Computed values

Within PBEsol, InSiO3 in P-31m, #162 (cell parameters taken from InGeO3) is found to have an elastic stiffness constant C13 of 37.70 GPa, an elastic stiffness constant C33 of 124.5 GPa, an elastic stiffness constant C44 of 41.17 GPa, a ν (Hill average) of 0.246, a polycrystalline P-wave velocity of 5.954 km/s and a polycrystalline shear wave velocity of 3.455 km/s.

Fe6CN2 in P-31m was studied in PBEsol, where its elastic stiffness constant C13 equals 240.6 GPa, its elastic stiffness constant C33 equals 380.7 GPa, its elastic stiffness constant C44 equals 115.7 GPa, its largest on-site spin moment equals 1.455 Bohr magnetons, its magnetocrystalline anisotropy per atom (positive favours an easy axis over an easy plane) equals -0.066 meV atom⁻¹ and its MAE density (easy axis if positive) equals -1.166 MJ/m³.